Crystal  Space group  System  Theory  Result
F2OSe  P21/m, monoclinic  P = 1 GPa  sX-LDA  calculated electronic band gap 5.4 eV
Mo2IrZn  P4/mmm  -  PBEsol+DMFT  calculated electronic band gap 0.0 eV
Au3Ti2  C2/m, monoclinic  -  HSE06  average DOS within approximately ±0.2 eV of the Fermi level 0.533 states/eV per atom; near-E_F spin polarization 16.18 %; maximum site-projected spin moment 1.304 Bohr magnetons
NiPtTi2  P4mm, tetragonal  -  PET-OMat-S (machine-learned potential)  elastic stiffness c44 63.98 GPa; Poisson's ratio (Voigt–Reuss–Hill average) 0.332
InY4Zn  P4/mmm, tetragonal  -  WC  calculated electronic band gap 0.0 eV
Ge5Sn  Imm2, orthorhombic  ε_biax = +3% in the (010) plane  PBEsol  wavenumber of the lowest-lying optical phonon at the Brillouin zone centre (negative if imaginary) 61.18 cm-1
MgAgAs-type ErPdSb  -  -  HSE06  maximum site-projected spin moment 3.020 Bohr magnetons
NaAgO2  C2/m  -  PBEsol  wavenumber of the lowest-lying optical phonon at the Brillouin zone centre (negative if imaginary) 134.5 cm-1; Tr(κ_L)/3 at 300 K 14.60 W/mK; mean κ_lat of the monoisotopic crystal at T = 300 K 14.68 W/mK